Simulation summary

Crystal & Case & Theory & Average distance between the defect N atom and 2 neighboring O atoms [Å] \\
\hline
monoclinic HfO2 & interstitial N atom, defect charge +2, C1 point symmetry & HSE06 at r2SCAN's lattice & 1.350 \\